With r2SCAN, we obtain for the titanium aluminum carbide Ti₅AlC₂ [P6̄m2] (remark: doubtful) a bulk resistivity at room temperature of 29.3 μΩ·cm. With r2SCAN, we obtain for the calcium copper antimonide Ca₂Cu₃Sb [R3̄m] (lattice fixed to that of Ca₂Pd₃Sb) (remark: doubtful) a bulk resistivity at room temperature of 62.7 μΩ·cm. With r2SCAN, we obtain for CuInSn [R-3m] a bulk resistivity at room temperature of 8.4 μΩ·cm. With PBEsol, we obtain for the palladium tungsten phosphide PdWP₂ [P6₃/mmc] a bulk resistivity at room temperature of 50.5 μΩ·cm. With PBEsol, we obtain for TaCo₄Al₅ intermetallic [P4/mmm] a bulk resistivity at room temperature of 11.2 μΩ·cm. Calculations on TiV2Ga4 [I4/mmm] with PBEsol (remark: doubtful) yield a bulk resistivity at room temperature of 36.8 μΩ·cm. Calculations on Ta₅VCN₂ [P3m1] with r2SCAN yield a bulk resistivity at room temperature of 42.0 μΩ·cm. With r2SCAN, we obtain for Cu5AgSi [P4/mmm] (on the lattice of Pd5AgSi) a bulk resistivity at room temperature of 16.4 μΩ·cm. With r2SCAN, we obtain for the vanadium gold tin carbide V₄AuSnC₂ [P6̄m2] a bulk resistivity at room temperature of 52.1 μΩ·cm. Calculations on the magnesium hafnium carbide MgHf₃C [Pm3̄m] with r2SCAN yield a bulk resistivity at room temperature of 28.1 μΩ·cm. With PBEsol, we obtain for BaZn intermetallic [P4/mmm] (lattice fixed to that of BaMg) a bulk resistivity at room temperature of 44.8 μΩ·cm. With PBEsol, we obtain for ZrTiNb2N2 [Pm] a bulk resistivity at room temperature of 38.2 μΩ·cm.